Computed values

detailed balance with unit sticking on RPBE//rev-vdW-DF2 gives NH$_{3}$_ads on molybdenum (321) (remark: the same calculation in rev-vdW-DF2 missed its lab check on binding energies) a log10 of the thermal desorption rate constant k$_{des}$ in s⁻¹ at 200 °C of 7.9, a log10 of the thermal desorption rate constant k$_{des}$ in s⁻¹ at 300 °C of 9.1 and a log10 of the thermal desorption rate constant k$_{des}$ in s⁻¹ at 400 °C of 9.9. detailed balance with unit sticking on r2SCAN+rVV10//rev-vdW-DF2 predicts that CH$_{3}$C(CH$_{3}$)C(CH$_{3}$)CH$_{3}$_ads on ruthenium (10$\bar{1}$1) (remark: the same calculation in rev-vdW-DF2 missed its lab check on binding energies) has a log10 of the thermal desorption rate constant k$_{des}$ in s⁻¹ at 200 °C of -0.9, a log10 of the thermal desorption rate constant k$_{des}$ in s⁻¹ at 300 °C of 2.5 and a log10 of the thermal desorption rate constant k$_{des}$ in s⁻¹ at 400 °C of 4.8. detailed balance with unit sticking on rev-vdW-DF2 gives the SiBr$_{3}$N(CH$_{3}$)$_{2}$ adsorbate on the Si termination of hexagonal MoSi$_{2}$(10$\bar{1}$1) (remark: this method missed its lab check on binding energies) a log10 of the thermal desorption rate constant k$_{des}$ in s⁻¹ at 200 °C of 11.0, a log10 of the thermal desorption rate constant k$_{des}$ in s⁻¹ at 300 °C of 12.2 and a log10 of the thermal desorption rate constant k$_{des}$ in s⁻¹ at 400 °C of 13.0. detailed balance with unit sticking on optB88-vdW//rev-vdW-DF2 predicts that AlCpCl2 adsorbed on Al-terminated Al3Ti(110) (remark: the same calculation in rev-vdW-DF2 missed its lab check on binding energies) has a log10 of the thermal desorption rate constant k$_{des}$ in s⁻¹ at 200 °C of -4.9, a log10 of the thermal desorption rate constant k$_{des}$ in s⁻¹ at 300 °C of -1.0 and a log10 of the thermal desorption rate constant k$_{des}$ in s⁻¹ at 400 °C of 1.7.